Simulation summary

formula	space group	system	functional	remark	result
GaN	-	Mg dopant on a Ga site neighboring a Ca dopant on a Ga site (Mg_Ga–Ca_Ga), charge -1, spin 1/2, about Cs symmetry, nucleus: N with 4 Ga at 1.93 to 1.97 Å, 2.9 Å from the atom with the most spin, mean of 2 alike	r2SCAN on HSE06 geometries	in a test radical the isotropic part was over 25% off the all-electron value	isotropic ¹⁴N hyperfine coupling a 4.95 MHz; axial ¹⁴N hyperfine coupling b (A∥ = a + 2b) 3.07 MHz
wurtzite AlN	P63mc	B on Al's site next to a vacancy of N, charge 0, spin 1/2, about Cs symmetry, nucleus: N with 1 B at 1.60 Å and 3 Al at 1.90 to 1.94 Å, 1.6 Å from the atom with the most spin	PBEsol on HSE06 geometries	-	isotropic ¹⁴N hyperfine coupling a 13.0 MHz; axial ¹⁴N hyperfine coupling b (A∥ = a + 2b) 1.70 MHz; quadrupole coupling eQVzz/h of ¹⁴N 1.29 MHz; net spin on the atom (in its Voronoi cell) 0.046 electrons
HfO2	Pca21	F on O's site next to N on O's site, charge +1, spin 1/2, on the O site with 3 Hf at a mean 2.10 Å and the O site with 3 Hf at a mean 2.10 Å, about C1 symmetry, nucleus: N with 3 Hf at 2.10 to 2.20 Å, part of the defect and with the most spin	HSE06 hybrid DFT	the electron may be partly the host's own	isotropic ¹⁴N hyperfine coupling a 19.7 MHz; axial ¹⁴N hyperfine coupling b (A∥ = a + 2b) 37.3 MHz; quadrupole coupling eQVzz/h of ¹⁴N 5.92 MHz; field-gradient asymmetry η 0.16; net spin on the atom (in its Voronoi cell) 0.844 electrons; net s spin on the atom (in its PAW sphere) 0.018 electrons
β-Si3N4	P63/m	B on Si's site next to Si on N's site, charge +1, spin 1/2, on the N site with 3 Si at a mean 1.73 Å, about C1 symmetry, nucleus: N with 1 B at 1.51 Å and 2 Si at 1.74 to 1.75 Å, 2.78 Å from the atom with the most spin	PBEsol on HSE06 geometries	-	isotropic ¹⁴N hyperfine coupling a 23.4 MHz; axial ¹⁴N hyperfine coupling b (A∥ = a + 2b) 6.05 MHz; quadrupole coupling eQVzz/h of ¹⁴N -1.71 MHz; net spin on the atom (in its Voronoi cell) 0.123 electrons
hexagonal BN	-	Si dopant on a B site neighboring a C dopant on a B site (Si_B–C_B), at the measured lattice, charge +1, spin 1/2, about C1 symmetry, nucleus: N with 1 C at 1.34 Å, 1 B at 1.48 Å and 1 Si at 1.74 Å, 1.74 Å from the atom with the most spin	PBEsol on HSE06 geometries	-	isotropic ¹⁴N hyperfine coupling a 23.9 MHz; axial ¹⁴N hyperfine coupling b (A∥ = a + 2b) 2.03 MHz; quadrupole coupling eQVzz/h of ¹⁴N 2.10 MHz; net spin on the atom (in its Voronoi cell) 0.044 electrons
corundum (Al2O3)	-	N dopant on an O site neighboring a Ca dopant on an Al site (N_O–Ca_Al), charge -1, spin 1/2, about C1 symmetry, nucleus: N with 3 Al at 1.86 to 1.96 Å and 1 Ca at 2.31 Å, part of the defect and with the most spin	DD-PBE0 on HSE06 geometries	-	isotropic ¹⁴N hyperfine coupling a 22.6 MHz; axial ¹⁴N hyperfine coupling b (A∥ = a + 2b) 39.7 MHz; quadrupole coupling eQVzz/h of ¹⁴N 6.13 MHz; net spin on the atom (in its Voronoi cell) 0.863 electrons
hexagonal La2O3	P-3m1	N on O's site next to N on O's site, charge -1, spin 1/2, on the O site with 6 La at a mean 2.73 Å and the O site with 4 La at a mean 2.39 Å, about Cs symmetry, nucleus: N with 4 La at 2.34 to 2.39 Å, part of the defect, 3.12 Å from the atom with the most spin	HSE06 hybrid DFT	this charge is never the stable one	isotropic ¹⁴N hyperfine coupling a 2.98 MHz; axial ¹⁴N hyperfine coupling b (A∥ = a + 2b) 2.88 MHz; quadrupole coupling eQVzz/h of ¹⁴N 0.79 MHz; field-gradient asymmetry η 0.29; net spin on the atom (in its Voronoi cell) 0.055 electrons; net s spin on the atom (in its PAW sphere) 0.002 electrons
Si2N2O	Cmc2_1, No. 36	Al dopant on a Si site neighboring an Al dopant on a Si site (Al_Si–Al_Si), charge +1, spin 3/2, about C1 symmetry, nucleus: N with 1 Si at 1.74 Å and 2 Al at 1.86 to 1.88 Å, with the most spin	r2SCAN on HSE06 geometries	in a test radical the isotropic part was over 25% off the all-electron value	isotropic ¹⁴N hyperfine coupling a 15.8 MHz; axial ¹⁴N hyperfine coupling b (A∥ = a + 2b) 11.9 MHz
GaAs	-	Si dopant on a Ga site neighboring a N dopant on an As site (Si_Ga–N_As), charge 0, spin 1/2, about Cs symmetry, nucleus: N with 1 Si at 1.83 Å and 3 Ga at 2.14 to 2.16 Å, part of the defect, 1.83 Å from the atom with the most spin	DD-PBE0 on HSE06 geometries	this charge is never the stable one; probably depends on the cell's size	isotropic ¹⁴N hyperfine coupling a 146 MHz; axial ¹⁴N hyperfine coupling b (A∥ = a + 2b) 0.35 MHz; quadrupole coupling eQVzz/h of ¹⁴N 0.48 MHz; net spin on the atom (in its Voronoi cell) 0.061 electrons